formula  space group  system  theory  result
In5P3As2  R3m  -1.2% biaxial strain in the (0001) plane  PET-OMat-S (machine-learned potential)  strain energy 3.054 meV per atom; mean in-plane stress (negative in compression) -1.480 GPa
ZrO2  P42/nmc  +1% uniaxial strain along [001]  DFT-PBEsol  strain energy 0.840 meV per atom; uniaxial stress (tension positive) 2.878 GPa
PtLiSi  F-43m  +3% biaxial strain in the (001) plane  MACE-MPA-0 (machine-learned potential)  strain energy 7.206 meV per atom; mean in-plane stress (negative in compression) 2.560 GPa
delafossite LaCuO2  R-3m  +1.5% biaxial strain in the (0001) plane, other dimensions held  DFT-r2SCAN  strain energy 5.699 meV per atom; mean in-plane stress (negative in compression) 3.255 GPa
rock-salt YN  -  -1.5% uniaxial strain along [110]  DFT-PBEsol  strain energy 3.183 meV per atom; uniaxial stress (tension positive) -4.766 GPa
SiO2  P1  -1% biaxial strain in the (001) plane  Vashishta (force field)  strain energy 0.545 meV per atom; mean in-plane stress (negative in compression) -0.515 GPa
SiGe  Pnma  +3% uniaxial strain along [010], other dimensions held  GFN1-xTB (tight binding)  strain energy 8.263 meV per atom; uniaxial stress (tension positive) 3.693 GPa
In3GaTe4  I422  +3% biaxial strain in the (001) plane  DFT (LDA)  strain energy 8.324 meV per atom; mean in-plane stress (negative in compression) 1.492 GPa